{"formula": "zinc blende GaAs", "case": "Co_Ga defect", "xc": "r²SCAN", "distance from the Co atom to its nearest neighbour, As (charge 0) [Å]": 2.35, "displacement of the Co atom from the lattice site (charge 0) [Å]": 0.05, "distance from the Co atom to its nearest neighbour, As (charge -1) [Å]": 2.37, "displacement of the Co atom from the lattice site (charge -1) [Å]": 0.05}
{"formula": "zinc-blende AlAs", "sg": "F-43m", "case": "Co on Al's site", "xc": "HSE06", "distance from the Co atom to its nearest neighbour, As (charge 0) [Å]": 2.42, "displacement of the Co atom from the lattice site (charge 0) [Å]": 0.01, "distance from the Co atom to its nearest neighbour, As (charge -1) [Å]": 2.43, "displacement of the Co atom from the lattice site (charge -1) [Å]": 0.02}
{"formula": "In₃AlAs₄", "sg": "P4̄3m, no. 215", "case": "Co_In defect, an ordered alloy", "xc": "r²SCAN+rVV10", "distance from the Co atom to its nearest neighbour, As (charge -1) [Å]": 2.39, "displacement of the Co atom from the lattice site (charge -1) [Å]": 0.00}
{"formula": "CuAu-I GaAlAs₂", "case": "Co_Al defect, an ordered alloy", "xc": "r²SCAN", "distance from the Co atom to its nearest neighbour, As (charge +2) [Å]": 2.27, "displacement of the Co atom from the lattice site (charge +2) [Å]": 0.07, "distance from the Co atom to its nearest neighbour, As (charge -1) [Å]": 2.37, "displacement of the Co atom from the lattice site (charge -1) [Å]": 0.01}